* Cl_O in low-density a-InGaZnO4 (4.75 g/cm³), on O site, pre-defect bond distances to Zn/In/In = 2.06/2.07/2.09 Å, E_C − E_F = 0, w.r.t. ½Cl2 and ½O2: HSE06 hybrid DFT (remark: a learned potential made the glass; not checked against measurements; one site in one model) energy of formation for charge state +1 0.89 eV
* layered hexagonal ZnO doped with 25 cat% Cd, held flat, fully relaxed Zn36Cd12O48 supercell, one special quasi-random structure: HSE06 on r2SCAN+rVV10 geometries (remark: not checked against measurements) valence-band-edge shift from the wurtzite phase, referenced to the anions -0.06 eV, E_CBM − E_CBM(wurtzite), aligned at the anions 0.03 eV
* monoclinic HfO2 (P2_1/c), interstitial nitrogen (N(i)) diffusion, path: the lowest for long-range travel within one plane, charge +3: r2SCAN meta-GGA (remark: a rival form or path lies close; not checked against measurements) activation energy for migration under hydrostatic strain, volume change -1.5% 1.899 eV, activation energy for migration under hydrostatic strain, volume change +1.5% 1.709 eV, hopping barrier for (001) biaxial strain of -2% 1.869 eV, hopping barrier for (001) biaxial strain of +2% 1.599 eV, migration energy at -1% strain under uniaxial stress along [100] 1.811 eV, migration energy at +1% strain under uniaxial stress along [100] 1.790 eV
* cubic C (Fd-3m), uniaxial deformation normal to the (111) planes, Poisson effect suppressed: r2SCAN meta-GGA volume change at 13.5% tensile strain 13.5 %, volume change at 14.2% tensile strain 14.2 %, volume change at 15% tensile strain 15.0 %
* amorphous multicomponent oxide with In, Ga and Zn cations in a mole ratio of 2:1:3, In atom (neighbours O at 2.03, 2.17, 2.20 and 2.27 Å; nearest metal Zn at 2.78 Å; 1.98 Å from the defect) with the most spin in its sphere at an O vacancy (charge +1; the missing O was bonded to 1 In and 2 Zn; nearest metals Zn at 1.6 Å, In at 2.0 Å, Zn at 2.5 Å, Zn at 3.3 Å and Zn at 3.4 Å): HSE06 on r2SCAN geometries (remark: a learned potential made the glass; the structure isn't a minimum in HSE06; it may ionize in a larger cell; this form is never the stable one in HSE06) local s spin magnetization inside the PAW sphere 0.089 electrons, p contribution to the atom's net spin in its projector augmented-wave (PAW) sphere 0.054 electrons, l = 2 spin population in the atom's PAW augmentation sphere 0.017 electrons
* ruthenium (0001) surface, bare before adsorption, with 15.9 × 10¹⁴ O atoms/cm² adsorbed, reaction H2O(g) → O(surface) + H2(g), lateral cell area of 0.76 nm²: rev-vdW-DF2//r2SCAN+rVV10 (remark: r2SCAN+rVV10 missed its lab check) mean ΔE_rxn from zero up to this coverage 0.10 eV
* interstitial O2 in a-InGaZnO with In:Ga:Zn = 2:1:1, charge -1, as a superoxide ion, with O bonded to Zn at 2.19 Å, In at 2.46 Å, and O bonded to Ga at 2.31 Å, In at 2.47 Å: r2SCAN meta-GGA (remark: a learned potential made the glass) internuclear separation of the bonded O–O pair 1.321 Å, highest local vibrational mode frequency of the defect (harmonic, frozen host) 1176 cm-1, mean QTAIM charge of those O atoms -0.41 e
* N on O's site in amorphous In-Ga oxide (In:Ga = 2:1), at an O site originally bonded to Ga at 1.87 Å, Ga at 1.92 Å, In at 2.24 Å: HSE06 (relaxed in HSE06) (remark: a learned potential made the glass; not checked against measurements, and a related check on crystals missed; the RPA puts such levels lower in energy; one site in one model; may include the glass's own relaxation) (1+/1-) charge transition level below the CBM 0.32 eV